Calculated properties

Within DFT-PBEsol, Sn4SSe3 in P4/mmm is found to have a lowest optical phonon at the zone centre (negative if imaginary) of -39.98 cm⁻¹. Within DFT-r2SCAN, Sc$_{5}$InN$_{6}$ in P2/m (-2% [010] uniaxial strain) is found to have a lowest optical phonon at the zone centre (negative if imaginary) of 133.8 cm⁻¹. ZnAl$_{2}$ in P$\bar{3}$m1 (biaxial ε$_{∥}$ = -3%, (0001) plane) was studied in PET-OMAD-S (machine-learned potential), where its lowest optical phonon at the zone centre (negative if imaginary) equals 100.1 cm⁻¹. Within DFT-PBE, KLuSTe in R3m (cell parameters taken from KLaSTe) is found to have a lowest optical phonon at the zone centre (negative if imaginary) of 62.56 cm⁻¹.